DFT-LDA predicts that monoclinic HCrO₂ (Pc) has a maximum atom-resolved spin moment of 2.620 Bohr magnetons.
DFT (PBEsol) gives monoclinic Hf₆Zr₂C₃N₅ (Cm) a DOS within ~0.4 eV of EF of 0.250 states/eV per atom.
DFT (r2SCAN) predicts that tetragonal Hf₄InGa (P4/mcc) has a DOS within ~0.4 eV of EF of 0.940 states/eV per atom.
hybrid DFT (HSE06) predicts that B substituting for Si in monoclinic Cu2SiS3 (Cc) (1 in 6) (remark: doubtful: it includes the strain energy of another functional's geometry) has a substitution energy E_sub of 1.50 eV.